Calculated properties

Compound; Symmetry; System; Method; Remark; Result
CV2; P-3m1; -2.4% uniaxial strain parallel to [11-20]; HSE; -; lowest optical phonon frequency at Γ (imaginary shown as negative) 223.4 1/cm
TiNbTaN3; Cm; -; PET-OMAD-S (machine-learned potential); -; lowest optical phonon frequency at Γ (imaginary shown as negative) 183.2 1/cm
Zr2AgAuZn2; P-6m2; 7.5 GPa; HSE; -; lowest optical phonon frequency at Γ (imaginary shown as negative) 79.94 1/cm
MoIn2SbO8; Cmmm; -; SevenNet-0 (machine-learned potential); not the ground state; lowest optical phonon frequency at Γ (imaginary shown as negative) 98.59 1/cm
PtNO2F6; Cmmm; -; rVV10; -; lowest optical phonon frequency at Γ (imaginary shown as negative) -26.02 1/cm
La6BiSe12; R-3; -; GGA-PBEsol; -; lowest optical phonon frequency at Γ (imaginary shown as negative) 41.87 1/cm
HfMoSn2S8; C2/m; biaxial ε∥ = +0.75%, (010) plane; PET-OMat-S (machine-learned potential); -; lowest optical phonon frequency at Γ (imaginary shown as negative) -33.84 1/cm
TaRhNi4; F-43m; ε_biax = +1.5% in the (001) plane, all other strains zero; GGA-PBEsol; -; lowest optical phonon frequency at Γ (imaginary shown as negative) 101.9 1/cm
GeBi2Te4; R-3m; -; GFN1-xTB (tight binding); -; lowest optical phonon frequency at Γ (imaginary shown as negative) -149.6 1/cm
TaNb2W2Mo; Cmmm; -; PET-OMAD-S (machine-learned potential); -; lowest optical phonon frequency at Γ (imaginary shown as negative) 56.14 1/cm
InGa2AlAs4; P3m1; -; HSE; -; lowest optical phonon frequency at Γ (imaginary shown as negative) 43.91 1/cm
Ga5PAs3Sb; R3m; +1.5% uniaxial strain along [11-20]; r²SCAN; -; lowest optical phonon frequency at Γ (imaginary shown as negative) 40.92 1/cm
RbK2ScCl6; R-3; +0.5% uniaxial strain along [11-20]; r2SCAN+D3(BJ); -; "lowest optical phonon frequency at Γ (imaginary shown as negative) 59.96 1/cm; mean high-frequency relative permittivity 2.483; orientationally averaged refractive index in the long-wavelength limit 1.576"
Sr2ScPO6; I4/mmm; constrained to the Sr2ScSbO6 lattice; GGA-PBEsol; -; "lowest optical phonon frequency at Γ (imaginary shown as negative) -129.2 1/cm; mean high-frequency relative permittivity 4.566; orientationally averaged refractive index in the long-wavelength limit 2.137; linear birefringence (e-ray index minus o-ray index) -0.005"
Pd2PtSn; P4/mmm; -4.5% biaxial strain in the (001) plane; vdW-DF2; -; lowest optical phonon frequency at Γ (imaginary shown as negative) 52.26 1/cm
CuTaO3; R-3; -; GGA-PBEsol; -; "lowest optical phonon frequency at Γ (imaginary shown as negative) 62.70 1/cm; mean high-frequency relative permittivity 8.436; orientationally averaged refractive index in the long-wavelength limit 2.904"